monoclinic Mo3Ni2O12 in C2/c was studied in r2SCAN+U, where its K_0 equals 36 GPa.
tetragonal PdRe2Ta5 in P4/mmm was studied in DFT-r2SCAN, where its K_0 equals 250 GPa.
Within DFT-PBEsol, Re5RuAl7 in P4/nmm is found to have a K_0 of 219 GPa.
HgF2·H2O in P21/c was studied in r2SCAN+rVV10, where its K_0 equals 39 GPa.
rhombohedral W3Lu2O12 in R-3c was studied in DFT-r2SCAN, where its K_0 equals 52 GPa.
tetragonal CdPt4CsB2 in I-42m was studied in DFT-r2SCAN, where its K_0 equals 95 GPa.
Within r2SCAN+rVV10, rhombohedral LaK2Sb4O12Cl in R-3 is found to have a K_0 of 45 GPa.
Within DFT-r2SCAN, hexagonal Mo10Ti3KS26 in P6_3/m is found to have a K_0 of 25 GPa.
hexagonal Au3K2Si4O8 in P6/mmm was studied in DFT-r2SCAN, where its K_0 equals 41 GPa.
Within r2SCAN+rVV10, monoclinic SnAs in C2/m is found to have a K_0 of 34 GPa.
Within r2SCAN+U, orthorhombic Ta2Ti22O49 in Pmm2 is found to have a K_0 of 193 GPa.
Within DFT-r2SCAN, monoclinic Mg2Ag3AsO6 in C2/m is found to have a K_0 of 133 GPa.
monoclinic CoFeSi2 in P2_1 was studied in DFT-r2SCAN, where its K_0 equals 233 GPa.
Within r2SCAN+rVV10, orthorhombic AlGa2N3 in Imm2 is found to have a K_0 of 204 GPa.
Within DFT-r2SCAN, Zr2NbVSi2 in P-4m2 is found to have a K_0 of 159 GPa.
Within DFT-r2SCAN, orthorhombic GeAs2 in Pbam is found to have a K_0 of 19 GPa.